Calculated properties

lithium vanadium fluoride LiVF$_{6}$ (C2/m, no. 12), neutral fluorine monovacancy (site 1 of 2), supercell of 32 atoms by HSE06 => computed largest gap near E$_{F}$ 2.435 eV, computed gap between the highest occupied and lowest unoccupied levels 1.249 eV, M$_{tot}$ per cell 1 μB, maximum local spin moment 0.950 μB